Calculated properties

Within HSE12, tetragonal hafnium oxide is found to have a calculated band gap E_g of 6.9 eV. Experimentally, HfO2 (phase not stated) has a band gap of 5.8 eV (approximate value). hexagonal Sb2Te [P-3m1] (ε_[11-20] = -1.5%, uniaxial) was studied in DFT-LDA, where its calculated band gap E_g equals 0.0 eV. Within DFT (r2SCAN), BaIrSn [P4/nmm] is found to have a calculated band gap E_g of 0.0 eV. Pb4Sn3Se2Te5 [R3m] ((0001) in-plane biaxial strain of -2.25%) was studied in hybrid DFT (HSE06), where its calculated band gap E_g equals 0.3 eV. Mg2Ir4InGe3 [P-4m2] was studied in hybrid DFT (HSE06), where its calculated band gap E_g equals 0.0 eV. Pd4Cu3Sn2 [C2/m] ((100) in-plane biaxial strain of +1%) was studied in hybrid DFT (HSE06), where its calculated band gap E_g equals 0.0 eV. ZnBH5 [C2/c] was studied in DFT (PBEsol), where its calculated band gap E_g equals 2.3 eV. Within DFT (r2SCAN), Y2SiMoO8 [I-4] is found to have a calculated band gap E_g of 2.6 eV. Within hybrid DFT (HSE06), In3Ga5As8 [R3m] (ordered R3m structure with 38% unlike-atom pairs) is found to have a calculated band gap E_g of 0.6 eV. ZrO2 (zirconia) [P42/nmc] ([001]–[110] shear strain: +2.25%) was studied in HSEsol, where its calculated band gap E_g equals 5.7 eV. In experiments on unstrained ZrO2 (tetragonal, P42/nmc), the band gap is 5.8 eV. RuRe3 [P21/m] was studied in vdW-DF-cx, where its calculated band gap E_g equals 0.0 eV. Within MVS, copper aluminate spinel (ε_[001] = +1%, uniaxial) is found to have a calculated band gap E_g of 0.0 eV. Within optB86b-vdW, Rh2CoAl2 [I4/mmm] is found to have a calculated band gap E_g of 0.0 eV. Pb4CdS3Se2 [I4/mmm] (+2.4% [001] uniaxial strain, lateral dimensions fixed) was studied in hybrid DFT (HSE06), where its calculated band gap E_g equals 0.9 eV. HfZr3P4 [P-3m1] was studied in N12, where its calculated band gap E_g equals 0.0 eV. Within vdW-DF-cx, Pb3Cd5S8 [P3m1] is found to have a calculated band gap E_g of 1.2 eV. C2Cl4N3P [Cmcm] (at p = 0.5 GPa) was studied in HSE06+D3, where its calculated band gap E_g equals 4.9 eV. Within HSEsol, AgAl4 [R-3m] is found to have a calculated band gap E_g of 0.0 eV. Ca2SiS4 (calcium thiosilicate) [P21/m] (in the Sr2SiS4 lattice) was studied in optB88-vdW, where its calculated band gap E_g equals 2.6 eV. Ta3NbO10 [P1] (+3% [100] uniaxial strain, lateral dimensions fixed) was studied in evGW0@r2SCAN, where its calculated band gap E_g equals 4.6 eV. MoRhCoCu [F-43m] was studied in r2SCAN-L (remark: not the ground state), where its calculated band gap E_g equals 0.0 eV. PbCdTeSe [P4/mmm] was studied in hybrid DFT (HSE06), where its calculated band gap E_g equals 0.0 eV. C10H2Cl2O2S2 [P21/c] (at 2 GPa) was studied in N12-SX, where its calculated band gap E_g equals 1.2 eV. Within HSEsol, TaW4Cr4 [I4/mmm] (+2% biaxial strain in the (001) plane) is found to have a calculated band gap E_g of 0.0 eV. Ge4Sb2S7 [R-3m] was studied in hybrid DFT (HSE06), where its calculated band gap E_g equals 0.6 eV. Within hybrid DFT (HSE06), RhCoRu2Ni2 [Cm] (at p = 4 GPa) is found to have a calculated band gap E_g of 0.0 eV. Within DFT (r2SCAN), B2 CoFe [Pm-3m] (+0.8% uniaxial strain along [001]) is found to have a calculated band gap E_g of 0.0 eV. In the lab, unstrained CoFe (phase not stated) shows a band gap of 0 eV (metallic, no gap). HfTiGe2O8 [I-4] ((001) in-plane biaxial strain of -0.8%) was studied in rSCAN, where its calculated band gap E_g equals 3.0 eV. CSe2 (carbon diselenide) [Pbcn] (at p = 2 GPa) was studied in HSE06+D3, where its calculated band gap E_g equals 2.3 eV. Within DFT-LDA, TaNbS4 [P-3m1] ((0001) in-plane biaxial strain of -1%) is found to have a calculated band gap E_g of 0.0 eV. CsNaLaRuO6 [F-43m] was studied in DFT (PBEsol), where its calculated band gap E_g equals 0.0 eV. Within M06-SX, C16H10HgN4O2 [P-1] (at p = 1 GPa) is found to have a calculated band gap E_g of 2.9 eV.